Computed values

r²SCAN run on HfNb2Al [P21/m] finished: average partial charge on hafnium by Bader partitioning = 1.04 e, average partial charge on niobium by Bader partitioning = -0.02 e, average partial charge on aluminum by Bader partitioning = -0.99 e
r²SCAN run on Y2Rh12As7 [P-3] finished: average partial charge on yttrium by Bader partitioning = 1.81 e, average partial charge on rhodium by Bader partitioning = -0.27 e, average partial charge on arsenic by Bader partitioning = -0.06 e
r²SCAN run on Mg3NiIn3Ge2 [P-62m] finished: average partial charge on magnesium by Bader partitioning = 1.58 e, average partial charge on nickel by Bader partitioning = -1.26 e, average partial charge on indium by Bader partitioning = -0.07 e, average partial charge on germanium by Bader partitioning = -1.64 e
r²SCAN run on Fe2Co [P-3m1] finished: average partial charge on iron by Bader partitioning = 0.13 e, average partial charge on cobalt by Bader partitioning = -0.26 e
r²SCAN+U run on Ni2CrO2(BO3) ludwigite finished: average partial charge on nickel by Bader partitioning = 1.35 e, average partial charge on chromium by Bader partitioning = 1.87 e, average partial charge on boron by Bader partitioning = 2.41 e, average partial charge on oxygen by Bader partitioning = -1.39 e
r²SCAN run on Y2PdAu3Ge4 [P-4m2] finished: average partial charge on yttrium by Bader partitioning = 1.80 e, average partial charge on palladium by Bader partitioning = -0.58 e, average partial charge on gold by Bader partitioning = -1.05 e, average partial charge on germanium by Bader partitioning = 0.03 e
r²SCAN run on Mo3P2 [Pnma] finished: average partial charge on molybdenum by Bader partitioning = 0.67 e, average partial charge on phosphorus by Bader partitioning = -1.00 e
r²SCAN+U run on K3SrNp2O9 [P3m1] finished: average partial charge on potassium by Bader partitioning = 0.87 e, average partial charge on strontium by Bader partitioning = 1.63 e, average partial charge on neptunium by Bader partitioning = 2.87 e, average partial charge on oxygen by Bader partitioning = -1.11 e
r²SCAN run on La3Rh2In3Ge [P-62m] finished: average partial charge on lanthanum by Bader partitioning = 1.40 e, average partial charge on rhodium by Bader partitioning = -1.37 e, average partial charge on indium by Bader partitioning = -0.16 e, average partial charge on germanium by Bader partitioning = -0.98 e
r²SCAN run on Na4SnO3 [Cc] finished: average partial charge on sodium by Bader partitioning = 0.85 e, average partial charge on tin by Bader partitioning = 1.02 e, average partial charge on oxygen by Bader partitioning = -1.47 e
r²SCAN run on Nb10Ge6B [P-31m] finished: average partial charge on niobium by Bader partitioning = 0.90 e, average partial charge on germanium by Bader partitioning = -1.24 e, average partial charge on boron by Bader partitioning = -1.55 e
r²SCAN run on Zr2Zn2Al [P4/mbm] finished: average partial charge on zirconium by Bader partitioning = 1.32 e, average partial charge on zinc by Bader partitioning = -1.51 e, average partial charge on aluminum by Bader partitioning = 0.37 e